Calculated properties

Sc3GeS2 in Immm, #71 by DFT (r2SCAN) => Tc with μ* = 0.10 0.00 K, Tc with μ* = 0.16 0.00 K
YIrAl5 in P4/mmm by DFT (r2SCAN) => Tc with μ* = 0.10 0.00 K, Tc with μ* = 0.16 0.00 K
Ir2HfAl in I4/mmm, #139 by DFT (r2SCAN) => Tc with μ* = 0.10 0.00 K, Tc with μ* = 0.16 0.00 K
YScPd in Pnma, #62 by DFT (r2SCAN) => Tc with μ* = 0.10 0.95 K, Tc with μ* = 0.16 0.22 K
Mg5PdAg4 in P4/mmm, #123 by DFT (r2SCAN) => Tc with μ* = 0.10 0.00 K, Tc with μ* = 0.16 0.00 K
osbornite (TiN) by DFT (r2SCAN) => Tc with μ* = 0.10 15 K, Tc with μ* = 0.16 8.5 K
Mo3NiB3 in Cmcm by DFT (r2SCAN) => Tc with μ* = 0.10 0.59 K, Tc with μ* = 0.16 0.00 K
AuCu3-type ScIn3 in Pm-3m, #221 by DFT (r2SCAN) => Tc with μ* = 0.10 2.4 K, Tc with μ* = 0.16 0.87 K
Nb2Cr3Al in R-3m by DFT (r2SCAN) => Tc with μ* = 0.10 0.16 K, Tc with μ* = 0.16 0.00 K
YbMgGa4 in P-6m2, #187 by DFT (r2SCAN) => Tc with μ* = 0.10 0.00 K, Tc with μ* = 0.16 0.00 K
CuTi4S8 in F-43m, #216 by DFT (r2SCAN) => Tc with μ* = 0.10 2.6 K, Tc with μ* = 0.16 0.75 K
Ca2YAg3 in P4/mmm, #123 by DFT (r2SCAN) => Tc with μ* = 0.10 0.20 K, Tc with μ* = 0.16 0.00 K